Computed values

With rigid-ion Morse (force field), we obtain for a (110)-oriented surface of tetragonal ordered Mg$_{0.5}$Zn$_{0.5}$O [P4/mmm] (thickness t = 8.5 Å) a surface energy of 1.05 J/m2.
Calculations on monoclinic ordered Ge$_{0.5}$Si$_{0.5}$O$_{2}$ [P2$_{1}$/c] with PBEsol+D3(BJ) (remark: doubtful: it includes the strain energy of another functional's geometry) yield a formation energy of -2.35 eV/atom.
With DFT (PBE), we obtain for orthorhombic AsFeSb [Pmn2$_{1}$] (remark: doubtful) a density of states within about 0.2 eV of the Fermi level of 0.404 states/eV per atom.
Calculations on monoclinic GeSiW [C2/m] with DFT (PBEsol) yield a density of states within about 0.2 eV of the Fermi level of 0.178 states/eV per atom.
Calculations on a (100)-oriented surface of rutile O$_{2}$W [P4$_{2}$/mnm] (thickness t = 5.0 Å) with DFT (PBE) yield a work function of 6.18 eV. Measurements on O2W (P21/c) find a work function of 4.95 eV.
With HSE06@PBE, we obtain for a (001) film of GeO2 (about 7 Å thick) a calculated band gap of 2.26 eV.
With r2SCAN meta-GGA, we obtain for monoclinic Al$_{2}$Cu$_{3}$InO$_{6}$ [C2/m] a mean electron effective mass of 0.61 m_e.
With PET-OMAD-S (machine-learned potential), we obtain for a (100)-oriented surface of orthorhombic ordered TiSe$_{0.5}$S$_{0.5}$ [Imm2] (thickness t = 10.0 Å) a surface energy of 1.51 J/m2.